TiBaH4 [R-3m, No. 166], neutral missing hydrogen atom (v_H) (9-fold site), 42 atoms/cell / r2SCAN+SOC (remark: doubtful: the cells may differ in a second way, such as a distortion that only some of them made, so their differences needn't come from the stated change) / density of states within about 0.4 eV of the Fermi energy 0.308 states/eV per atom
NbTaN2 [P-62m, No. 189], (10-10)-oriented surface, 10.3 Å thick film / r2SCAN / E_surf 3.32 J m-2
LaOAt [P4/nmm, No. 129] / HSE06+D3 / cell parameter a 4.159 Å / lattice parameter c 9.783 Å / crystal density 7.162 g cm⁻³ / avg. NN distance rNN 2.778 Å / average layer-to-layer distance 9.783 Å
chalcopyrite ZnSiP2, ruthenium at the zinc position (Ru_Zn), doped with 25% ruthenium / LDA / calculated E_gap (HOMO-LUMO) 0.000 eV
Ru2TaZrBa4O12 [R-3m, No. 166] / r2SCAN / cell volume per atom 14.3 A^3/atom
Sn2Pd7AgAu2 [Cm, No. 8] / HSE06 / density of states within about 0.4 eV of the Fermi energy 0.298 states/eV per atom
PdFr2Sb [Amm2, No. 38] / PBEsol / cell volume per atom 41.0 A^3/atom
Tc2P3 [C2/m], (100) surface, 15.3 Å film / r2SCAN+SOC / workfunction 5.23 eV
AuO [C2/c, No. 15], (001)-oriented surface, 5.1 Å thick film / LDA / E_vac − E_CBM 6.32 eV
Sn4Pd2Sb [R-3m, No. 166], neutral tin antisite on the antimony site (Sn_Sb), 28 atoms/cell / HISS / density of states within about 0.4 eV of the Fermi energy 0.376 states/eV per atom
CdHg3Zn6S10 [Pm] / PBEsol / crystal density 5.501 g cm⁻³ / avg. NN distance rNN 2.361 Å / cell parameter a 6.771 Å / length of lattice vector b 3.917 Å / lattice parameter c 16.40 Å / cell angle beta (conventional cell) 97.94 degrees
Ba5Ga2Bi5 [C2/m], (110) surface, 13.4 Å film / HSE06 / density of states within about 0.2 eV of the Fermi energy 0.292 states/eV per atom
V4NiCu3O14 [P1, No. 1] / r2SCAN / conduction-band effective mass 3.07 mₑ
Au, substitutional rhodium atom (Rh_Au), 1-in-27 replacement / vdW-DF2 (remark: doubtful: it includes the strain energy of another functional's geometry) / ΔE_sub 0.34 eV
PdNiPt10 [Cm, No. 8] / HSE06 (remark: doubtful) / cell volume per atom 15.1 A^3/atom
GaPd2LaMg [I-4m2, No. 119], zirconium at the lanthanum position (Zr_La), 1-in-5 replacement / r2SCAN+SOC (remark: doubtful: it includes the strain energy of another functional's geometry) / ΔE_sub 1.32 eV
thortveitite (Sc2Si2O7), manganese at the silicon position (Mn_Si), 1-in-6 replacement / PBEsol+SOC / net spin magnetic moment per cell 2.998 Bohr magnetons / highest spin moment of any atom 2.497 Bohr magnetons / highest atom-resolved orbital moment mL in absolute value 0.033 Bohr magnetons
ZnMn3F8 [C222, No. 21], neutral missing fluorine atom (v_F) (site 1 of 3), 36 atoms/cell / CAM-B3LYP (remark: not the ground state; doubtful) / calculated largest spacing between adjacent energy levels near the Fermi level 4.414 eV
CuNiMg2 [Fm-3m, No. 225], (110)-oriented surface, 6.5 Å thick film / r2SCAN / workfunction 4.09 eV
MgSc3Ni2 [P4/mmm], (110) surface, 8.9 Å film / PBEsol / E_surf 1.28 J m-2
InBaLiCl6 [P312, No. 149], selenium at the chlorine position (Se_Cl), doped with 16.7% selenium / PBEsol+SOC / calculated E_gap (HOMO-LUMO) 0.687 eV
ZnCd4SSe4 [R3m, No. 160], (11-20)-oriented surface, 4.2 Å thick film / HSE06 / avg. NN distance rNN 2.487 Å / slab thickness d between the centres of the outermost atoms 2.680 Å / minimum atomic pair distance r_min 2.382 Å
LaPtAs [I41md], (110) surface, 5.9 Å film / HSE06 / calculated energy band gap 0.65 eV
Ir5Rh4 [Immm] / HSE06 / density of states within about 0.2 eV of the Fermi energy 0.797 states/eV per atom